Q: What does HSE06 on r2SCAN geometries give for an O atom (bonded to 1 In and 3 Zn; 2.63 Å from the defect) at an O vacancy (charge 0; the missing O was bonded to 1 In and 3 Zn; nearest metals Zn at 1.6 Å, In at 1.7 Å, Zn at 1.8 Å, Zn at 2.8 Å and Zn at 3.3 Å) in amorphous InGaZnO4 (remark: such values missed their lab check; a learned potential made the glass; includes a lasting rearrangement of the glass; the sign means little, as η is near 1)?
A: The ¹⁷O quadrupole coupling constant (C_Q) is 1.62 MHz.